Simulation summary

an unsupported 5-cation-layer ZrO2 (-111) slab cleaved from the monoclinic P21/c phase (1 O replaced by 2 F apiece on each surface per 44 Å² cell) was studied in r²SCAN+rVV10 (remark: not checked against measurements), where its cation layer 1 effective coordination number (layers numbered from the surface, mean of top and bottom) equals 6.2, its cation layer 2 effective coordination number (layers numbered from the surface, mean of top and bottom) equals 6.8 and its cation layer 3 effective coordination number (layers numbered from the surface, mean of top and bottom) equals 6.7.
the elementary step AlH2(hfac)* → hfac* + AlH2* over Rh(111) (hfac: hexafluoroacetylacetonate) was studied in harmonic transition-state theory on RPBE//rev-vdW-DF2 (remark: only an estimate, as no saddle converged), where its log10 of the forward rate constant in s⁻¹ at 200 °C equals 1.0, its log10 of the forward rate constant in s⁻¹ at 300 °C equals 3.1, its log10 of the forward rate constant in s⁻¹ at 400 °C equals 4.6 and its log10 of the fraction of gas-phase collisions with the surface that lead to reaction at 300 °C equals -9.7.
The band of the Ge-H stretch of GeH bonded to three Ge (4 modes per cell) at the reacting site before the step Ge-H* + Hf(NMe2)4 → Ge-Hf(NMe2)3* + HNMe2 on dimerized Ge(100) slab (2×1 reconstruction, one terminal H per dimer atom) (A_cell = 1.3 nm²) was studied in r²SCAN+rVV10 (remark: not checked against measurements; this method's intensities are noisy on Si and Ge, and weak ones by twofold or more), where its IR intensity per cell from the dynamic dipole normal to the surface equals 110 km/mol.
Within LDA on r²SCAN+rVV10 geometries, a free-standing (112) film of 8 cation layers cut from tetragonal (P42/nmc) Hf0.5Zr0.5O2 (indexed on a 3.6 × 3.6 × 5.2 Å cell, Hf and Zr in alternate planes, with 1 × (O replaced by NH) on each face per 37 Å² cell) (remark: not checked against measurements; it may have no barrier to the lower form; only metastable) is found to have a γ_surf (mean of both faces, relative to the crystal and free NH3 and H2O at 0 K) of 2.24 J/m² and an energy with respect to the bulk monoclinic (P21/c) phase and isolated NH3 and H2O molecules at 0 K of 726.7 meV per cation.
the gas-phase reaction GeEt2 → GeHEt + C2H4 was studied in transition-state theory on CCSD(T)//PBE0-D3(BJ) (remark: not checked against measurements; the saddle lies below the separated products), where its log10[k∞(200 °C)/s⁻¹] equals 4.9, its log10[k∞(300 °C)/s⁻¹] equals 6.4 and its log10[k∞(400 °C)/s⁻¹] equals 7.4.
Within B3LYP-D4/C-PCM, the third transition state in the aqueous cleavage of the Si-N bond of Si(OH)3-NHSiH3 (a cluster model of silicon nitride) by F⁻ (3 further explicit waters, etchant at 1 mol/L, associative path; at this point: H transfer) is found to have a Si(central)–N(leaving) bond length of 2.056 angstrom and a magnitude of the imaginary vibrational frequency of 727 cm⁻¹.
the reaction Sc(CH3)Br2* + H* → ScBr2* + CH4* on Al/Sc-terminated Al3Sc(111) was studied in r²SCAN+rVV10//rev-vdW-DF2 (remark: this method puts whole depositions too far uphill), where its reaction energy with each species adsorbed separately equals 0.12 eV.
Zn-Hf co-doped wurtzite GaN with 16.7% Zn and 16.7% Hf on the cation sites ((0001) film, equibiaxial strain -2%, one SQS realization, cell contents Ga32Zn8Hf8N48) was studied in LDA (remark: not checked against measurements), where its longitudinal sound velocity v33^D equals 6.77 km/s.
Within RPBE//rev-vdW-DF2, surface decomposition of CH3CH2CH2C* to CH3CH2CHC* + H* on the Si termination of tetragonal-phase WSi2(112) (remark: not checked against measurements) is found to have a reaction energy with each species adsorbed separately of 0.25 eV.
the aqueous species La(C3H2O4)(H2O)8⁺ (capped square antiprismatic, singlet, ligand bound by 1 carboxyl O; ligand, in any protonation state: malonate) was studied in ωB97M-V/SMD//B3LYP-D4 with no outer waters, where its La–O(carboxyl) Wiberg bond index equals 0.31, its minimum lanthanum–water Wiberg bond index equals 0.22 and its max. WBI(La–OH2) equals 0.26.
An O atom (bonded to 2 In and 1 Zn; 3.87 Å from the defect) at an O vacancy (charge 0; the missing O was bonded to 3 In; nearest metals In at 1.8 Å, In at 2.3 Å, In at 2.3 Å, Ga at 3.6 Å and Zn at 3.6 Å) in InGaZnO4 (amorphous, low density, 5.53 g/cm³) was studied in r²SCAN (remark: not checked against measurements; a learned potential made the glass; with the core hole its sign may differ), where its O 1s XPS binding energy shift (initial-state approximation) referenced to the mean of all O sites in the defect-free film equals -0.75 eV and its defect-induced initial-state shift in the O 1s binding energy of the same atom equals -0.34 eV.
Si-doped Σ9 (114)[1-10] symmetric tilt grain boundary of fcc Ir (1.25 nm² per solute atom) was studied in r²SCAN (remark: only its sign was checked against measurements; the parted cell's thin grains changed as it relaxed), where its Rice-Wang change in work of separation per solute atom, solute at its most stable site on either fracture surface (negative if embrittling) equals -0.95 eV and its change in work of separation per area, solute in the most favourable surface site on either side of the fracture equals -0.12 J/m².
the elementary step *SiIN(C(CH3)(NCH(CH3)2))(CH(CH3)2) → *iPr-amd + *SiI on δ-Ni2Si(100) (Ni-terminated, axes b < a < c) (iPr-amd: N,N'-diisopropylacetamidinate) was studied in rev-vdW-DF2 (remark: this method missed its lab check; the surface itself rearranges; the barrier may be too low, as DFT didn't follow the whole path), where its activation energy from the adsorbed reactant equals 0.79 eV.
CCH2OH* dissociation to CCHOH* + H* at the (0001) surface of ruthenium was studied in harmonic transition-state theory on r²SCAN+rVV10//rev-vdW-DF2 (remark: the same calculation in rev-vdW-DF2 missed its lab check on barriers), where its log10 of the forward rate constant in s⁻¹ at 200 °C equals 12.8, its log10 of the forward rate constant in s⁻¹ at 300 °C equals 12.8, its log10 of the forward rate constant in s⁻¹ at 400 °C equals 12.8 and its log10 kb (s⁻¹ per site, unit coverages) at 300 °C equals 7.6.
An H atom (neighbours Ga at 1.73 Å (which has 3 O), Zn at 1.79 Å (3 O); nearest O at 2.71 and 2.75 Å) at an O vacancy holding one H (charge -1; as H on metal; the missing O was bonded to 1 In, 1 Ga and 2 Zn; nearest metals Zn at 1.9 Å, Ga at 1.9 Å, Zn at 2.4 Å, In at 3.2 Å and Ga at 3.4 Å) in amorphous In-Ga-Zn-O (In:Ga:Zn = 3:1:2) was studied in LAK on r²SCAN geometries (remark: such values missed their lab check, which had only other elements; a learned potential made the glass; it may ionize in a larger cell; metals trap two of the electrons, and in HSE06 such forms are almost never as stable as charge +1), where its C_Q(²H) equals 0.045 MHz and its EFG asymmetry parameter η equals 0.59.
the first transition state in the aqueous oxidation of the Ge-Si bond of Ge(SiH3)(OH)2-SiH3 (a cluster model of SiGe) by H2O2 (3 further explicit waters, etchant at 1 mol/L, multistep oxidation; at this point: Si-O forms and 2 H transfers) was studied in ωB97M-V/SMD//B3LYP-D4, where its Wiberg bond index (WBI) for the Ge-Si bond to the departing group equals 0.88, its q_IAO(central Ge) equals 0.76 e and its intrinsic atomic orbital (IAO) charge of the departing silicon equals 0.58 e.
Sr2Pt2Cd in Immm (relaxed using the r2SCAN functional, a the shortest axis and c the longest) was studied in PBEsol, where its areal ballistic conductance for transport normal to the (001) plane equals 0.321 ×10¹⁵ S/m², its areal ballistic conductance for transport normal to the (100) plane equals 0.499 ×10¹⁵ S/m², its areal ballistic conductance for transport normal to the (010) plane equals 0.492 ×10¹⁵ S/m², its areal ballistic conductance for transport normal to the (110) plane equals 0.513 ×10¹⁵ S/m², its areal ballistic conductance for transport normal to the (101) plane equals 0.493 ×10¹⁵ S/m² and its areal ballistic conductance for transport normal to the (011) plane equals 0.467 ×10¹⁵ S/m².
the gas-phase dissociative electron attachment e⁻ + Rh(allyl)(CO) → Rh(CO)⁻ + allyl was studied in r²SCAN-D4//ωB97X-D3(BJ) (remark: not checked against measurements), where its thermochemical threshold Eth(0 K) equals 1.50 eV.
the activated complex in the gas-phase reaction between CH3CH2OH and SiH(OSiH3)3 yielding H2 and Si(OSiH3)3(OCH2CH3) (singlet path; second reactant: a molecular model of a hydride; surface modeled: silica) was studied in ωB97X-D3(BJ), where its breaking hydrogen–oxygen bond distance equals 1.09 angstrom, its H–O Mayer BO (bond being broken) equals 0.56, its breaking silicon–hydrogen bond distance equals 1.86 angstrom, its Si–H Mayer BO (bond being broken) equals 0.45, its forming H–H bond length equals 1.21 angstrom and its Mayer bond index of the incipient H–H bond equals 0.34.
Within harmonic transition-state theory on r²SCAN+rVV10//rev-vdW-DF2, the reaction SiH3SiH2* → SiH3* + SiH2* on Si-terminated PtSi(011) (axes b < a < c) (remark: the same calculation in rev-vdW-DF2 missed its lab check on barriers) is found to have a log10 of the forward rate constant in s⁻¹ at 200 °C of 4.4, a log10 of the forward rate constant in s⁻¹ at 300 °C of 5.8, a log10 of the forward rate constant in s⁻¹ at 400 °C of 6.8 and a log10 kb (s⁻¹ per site, unit coverages) at 300 °C of 1.4.
Within r²SCAN-D4//ωB97X-D3(BJ), the WClBr3 + Cl channel of gas-phase WCl2Br3 dissociation (remark: not checked against measurements) is found to have a bond strength (BDE, 0 K) of 2.84 eV.
H2 adsorbed on a full inhibitor layer of HCOOH (bound by HCOOH + OH* → CHO2* + H2O; 4.1 per nm²) on amorphous SiO2 surface bearing 4.1 OH groups per nm² (slab cell with a surface area of 1.45 nm²) was studied in r²SCAN+rVV10 (remark: this method missed its lab check on layers' densities and losses; one patch of a glass that a learned potential made; the slab has a lower form), where its molecular adsorption energy (negative if bound) equals -0.08 eV.
Within r²SCAN with half a core hole, an O atom (neighbours Ga at 1.85 Å (which has 4 O), Ga at 1.89 Å (4 O), Ga at 1.96 Å (5 O)) in amorphous In-Ga-Zn oxide (In:Ga:Zn = 1:3:2) (defect-free, quenched sample 4, 1 eV broadening, energy scale calibrated to ZnO's measured peak) (remark: not checked against measurements; a learned potential made the glass) is found to have an O K-edge σ_abs at peak 1 of 2 of 1.45 Mb and an O K-edge XANES peak height (absolute cross section, 2nd of 2 peaks) of 0.99 Mb.
scission of surface-bound CHCC into surface-bound CH and C2 on Cu(111) was studied in RPBE//rev-vdW-DF2 (remark: not checked against measurements), where its reaction energy with each species adsorbed separately equals 1.10 eV.
V3B4 in Immm was studied in RPBE + Boltzmann transport (remark: the same calculation in r2SCAN missed its lab check), where its a-axis phonon-limited resistivity at 295 K equals 9.01 μΩ·cm, its b-axis phonon-limited resistivity at 295 K equals 11.8 μΩ·cm, its c-axis phonon-limited resistivity at 295 K equals 11.3 μΩ·cm and its direction-averaged phonon-limited resistivity at 295 K equals 10.5 μΩ·cm.
substitutional N at the O site in a-InGaZnO with In:Ga:Zn = 2:2:1 (O site, d(O–Ga) = 1.86, 1.92 Å and d(O–In) = 2.17 Å in the pristine structure, EF = E_CBM, chemical potentials from ½N2 and ½O2) was studied in HSE06 (remark: a learned potential made the glass; not checked against measurements, and a related check on crystals missed; one site in one model), where its defect formation energy, q = +1 equals 5.81 eV and its defect formation energy, q = -1 equals 3.59 eV.
Within scalar-relativistic Hartree-Fock, a free pair of neutral manganese and selenium atoms (lowest-energy electronic solution found, head-on encounter, energy as ECM) (remark: not checked against measurements) is found to have a distance of closest approach at 1 eV of 1.903 angstrom, a distance of closest approach at 3 eV of 1.791 angstrom, a distance of closest approach at 10 eV of 1.571 angstrom, a distance of closest approach at 30 eV of 1.314 angstrom, a distance of closest approach at 100 eV of 1.030 angstrom and a distance of closest approach at 300 eV of 0.793 angstrom.
Ge-doped tetragonal ZrO2 (P42/nmc) with 18.8% of the cation sites substituted (relaxed lattice parameters and positions (zero stress), one Zr26Ge6O64 SQS, no configurational averaging) was studied in HSE06 (remark: not checked against measurements; the tetragonal cell is distorted, and is tetragonal only on average), where its mean high-frequency relative permittivity equals 4.53.
Within r²SCAN+rVV10, the reaction O-[C3H9Si]* + MoOCl4 → O-MoCl4(O[C3H9Si])* at a full inhibitor layer of (dimethylamino)trimethylsilane (bound by SiMe3(NMe2) + H* → SiC3H9* + C2H7N; 2.7 per nm²) on amorphous Al2O3 surface bearing 7.2 OH groups per nm² (slab cell with a surface area of 1.11 nm²) (remark: an unconfirmed saddle; one patch of a glass that a learned potential made; the slab has a lower form) is found to have a TS Si···O distance, shorter reacting contact of 1.93 angstrom, a longer active Si-O distance in the transition state of 2.20 angstrom and a transition-state Mo–O distance (reacting atoms) of 1.96 angstrom.
Within scalar-relativistic PBE0, a free pair of neutral zirconium and mercury atoms (vs. Ecm, classical scattering on the repulsive part of V(r), lowest state found) (remark: not checked against measurements) is found to have a transport cross section at 100 eV of 5.42 Å², a transport cross section at 300 eV of 3.48 Å², a transport cross section at 1000 eV of 2.02 Å² and a transport cross section at 3000 eV of 1.12 Å².
thermal atomic layer deposition of NiSi2 from NiCl2 followed by SiH4 on the Si-terminated NiSi2(111) surface (doses: 10 Pa for 2 s then 100 Pa for 10 s, with 5 s purges) was studied in a mean-field microkinetic model on rev-vdW-DF2 (worse than guessing on published processes) (remark: this model missed its lab check; growth from the precursor alone may be false; some by-products' volatility is assumed; saturation is unsure, as dense layers rebuild the surface; no growth of NiSi2; that may be false, as this functional puts deposition too far uphill; growth may be false, as a reactant would probably just condense), where its net number of Ni atoms deposited per unit area per cycle at 100 °C equals 0.00 atoms/nm² and its net number of Si atoms deposited per unit area per cycle at 100 °C equals 0.00 atoms/nm².
Within r²SCAN on r²SCAN+rVV10 geometries, an N atom (bonded to 2 C, and to Hf of the surface) of intact adsorbed imidazole on amorphous HfO2 bearing 6.7 OH groups per square nanometer (areal coverage of 0.84 per square nanometer) (remark: one small patch, and a learned potential made the glass) is found to have a N Bader charge (ground state) of -1.33 e, a final-state partial charge on N from Bader analysis, including the charge of the core hole of -1.18 e and an adsorbate Bader electron gain in the core-hole state (overstates charge transfer) of 0.16.